CaCo2O6 (space group P-31m), +1.5% uniaxial strain along [11-20] by DFT-r2SCAN -> net magnetic moment 0.4 μB/atom
Lu2In2S (space group R-3m) by SevenNet-l3i5 (machine-learned potential) -> shear modulus (Hill average) 9.97 GPa, Young's modulus (Hill average) 27.98 GPa, elastic constant C11 65.85 GPa, elastic constant C12 20.25 GPa, elastic constant C13 53.71 GPa, elastic constant C33 118.3 GPa